Simulation summary

[GFN1-xTB (tight binding)] TiMoS4 in #187, N substitutional on S (next to 3 Ti), 1/16 substitution (remark: doubtful: it relaxed to a cell whose proportions differ from the given one's by over 8%): average DOS within approximately ±0.4 eV of the Fermi level = 0.332 states/eV per atom